DFT results

Q: What does r2SCAN+rVV10 give for Nb substituting for Sn in rock-salt SnSe (space group Fm-3m) (1 in 16)?
A: The total spin magnetic moment of the cell is 3 μ_B and the highest spin moment of any atom is 2.095 μ_B.

Q: What does PBEsol give for indium incorporated on the titanium sublattice in monoclinic Ba₂TiO₄ (1 in 4)?
A: The total spin magnetic moment of the cell is 0.999 μ_B and the highest spin moment of any atom is 0.437 μ_B.

Task: estimate the r2SCAN result for neutral antisite sodium on the yttrium sublattice (site 2 of 2) in Na1 O2 Y1 (space group C2/c) (32-atom cell).
Answer: total spin magnetic moment of the cell 2 μ_B and highest spin moment of any atom 0.260 μ_B

Task: estimate the r2SCAN result for V substituting for U in Cs2UO4 (space group I4/mmm) (1 in 5).
Answer: total spin magnetic moment of the cell 1 μ_B and highest spin moment of any atom 0.120 μ_B

Q: What does r2SCAN+rVV10 give for beryllium incorporated on the cobalt sublattice in inverse Heusler Fe₂CoGe (1 in 8) (remark: doubtful)?
A: The total spin magnetic moment of the cell is 45.15 μ_B.

Task: estimate the r2SCAN+rVV10 result for Se substituting for I in ThPbI6 (space group P-31c) (1 in 24).
Answer: total spin magnetic moment of the cell 1 μ_B and highest spin moment of any atom 0.503 μ_B

Q: What does HLE16 give for a neutral vacant yttrium site (site 2 of 2) in Mo1 O8 Si1 Y2 (space group C2) (24-atom cell)?
A: The total spin magnetic moment of the cell is 3.001 μ_B and the highest spin moment of any atom is 0.717 μ_B.

Task: estimate the HSE06 result for Bi substituting for Te (next to 3 Mn and 1 Pd) in MnPdTe2 (space group R3m) (1 in 14).
Answer: total spin magnetic moment of the cell 25 μ_B and highest spin moment of any atom 4.258 μ_B

Q: What does r2SCAN give for C substituting for N (next to 2 Al, 3 In and 1 Sc) in ScIn2AlN4 (space group P2/m) (1 in 16) (remark: doubtful)?
A: The total spin magnetic moment of the cell is 0.336 μ_B and the highest spin moment of any atom is 0.101 μ_B.

Q: What does PBEsol give for Hf substituting for Ti in Ti2VO5 (space group C2/c) (1 in 8) (remark: doubtful: it relaxed to a cell whose proportions differ from the given one's by over 8%)?
A: The total spin magnetic moment of the cell is 9.884 μ_B and the highest spin moment of any atom is 1.630 μ_B.

Task: estimate the DD-PBE0 result for antimony incorporated on the platinum sublattice in Br2 Cl4 Pt1 Tl2 (space group I4/mmm) (1 in 4).
Answer: total spin magnetic moment of the cell 1 μ_B and highest spin moment of any atom 0.196 μ_B

Task: estimate the HSE06 result for tantalum incorporated on the titanium sublattice (site 3 of 3) in Na2Ti3O7-type Li₂Ti₃O₇ (1 in 12) (remark: doubtful).
Answer: total spin magnetic moment of the cell 0.000 μ_B and highest spin moment of any atom 0.234 μ_B

Q: What does PBEsol give for zinc incorporated on the silver sublattice in AgC₂N₂H₄S (space group P1̄) (1 in 6)?
A: The total spin magnetic moment of the cell is 1 μ_B and the highest spin moment of any atom is 0.079 μ_B.

Q: What does r2SCAN give for indium incorporated on the zinc sublattice (site 1 of 2) in ordered Mg₀.₄Cd₀.₂Zn₀.₄Te (space group P1) (1 in 6) (remark: doubtful)?
A: The total spin magnetic moment of the cell is 0.111 μ_B and the highest spin moment of any atom is 0.025 μ_B.

Task: estimate the HISS result for phosphorus incorporated on the sulfur sublattice (next to 1 Mn and 2 Ni) in a sheet of Mn1 Ni1 S4 (1 in 24).
Answer: total spin magnetic moment of the cell 19 μ_B and highest spin moment of any atom 3.536 μ_B

Q: What does HSE06 give for zinc incorporated on the aluminum sublattice in Al1 Nb1 O6 Sr2 (space group Fm3̄m) (1 in 4) (remark: doubtful)?
A: The total spin magnetic moment of the cell is 1 μ_B.